DFT results

crystal  symmetry  case  theory  remark  result
RhIrS3  R-3  temperature: 300  r2SCAN+rVV10  -  lattice thermal conductivity in its best direction at 300 K by the Boltzmann equation in r2SCAN 24.67 W/(m K); mean lattice thermal conductivity with one isotope of each element at 300 K by the Boltzmann equation in r2SCAN 24.76 W/(m K); share of the heat-carrying phonons' scattering that is by four-phonon collisions at 300 K by the Boltzmann equation in r2SCAN 2.1 %; free path beyond which half of the heat is carried at 300 K by the Boltzmann equation in r2SCAN 156.4 nm; lattice thermal conductivity along a at 300 K by the Boltzmann equation in r2SCAN 24.34 W/(m K); lattice thermal conductivity along b at 300 K by the Boltzmann equation in r2SCAN 24.34 W/(m K)
K2NaAgAl4S8  P212121, no. 19  -  r2SCAN+rVV10  -  density 2.64 g/cm³; energy above competing phases 27 meV/atom; cohesive energy 4.18 eV/atom
BPON2  P21, no. 4  -  r2SCAN meta-GGA  -  computed least direct gap 6.53 eV
Hg2Sn  P-3m1, no. 164  (11-22) face  r2SCAN+rVV10  perhaps lowered by a distortion  surface energy 0.41 J/m2